Simulation summary

compound; space group; case; theory; density of states within about 0.4 eV of the Fermi level [states/eV per atom]
TiSn3Se8; P2/m; +2.4% uniaxial strain along [100]; TASK; 0.175
cubic perovskite SrNbO3; Pm-3m; -; WC; 0.243
Ge5C; Imm2; -; HSE06; 0.033
Hf6SeS5; P-62m; -; LDA; 0.329